With r2SCAN ΔSCF, we obtain for the Sn_Ga–H_i pair in monoclinic Ga2O3 (charge 0, on the Ga site with 6 O at 1.94 to 2.07 Å, atom: Sn with 6 O at 2.02 to 2.12 Å, part of the defect) (remark: such values missed their lab check, which had only other elements) a Sn 3d core-level shift with respect to Sn_Ga in the +1 charge state of -0.36 eV, a Sn 3d BE shift due to initial-state effects, relative to the Sn-on-Ga defect at q = +1 of -0.34 eV and a Sn 3d XPS shift due to final-state effects (referenced to tin substituting for gallium in the +1 charge state) of -0.02 eV.